Simulation summary

formula	symmetry	case	theory	remark	result
E-phase TiNiSi (001) surface	-	10.4 Å thick film	DFT-LDA	doubtful: it includes the strain energy of another functional's geometry	surface energy 3.13 J/m2
BaCaGa₄P₄ (112̄0) surface	P3̄m1	7.9 Å thick film	revPBE	-	ionization energy 2.88 eV
PbCdTe₂	R3̄m	Bi on the Te site (BiTe), on 1 of 14 sublattice sites	PET-OMat-S (machine-learned potential)	-	substitution energy 1.28 eV
TaMoS₂Te₂	P6̄m2	Sb on the Mo site (SbMo), on 1 of 4 sublattice sites	DFT-LDA	doubtful	density of states within about 0.4 eV of the Fermi level 0.582 states/eV per atom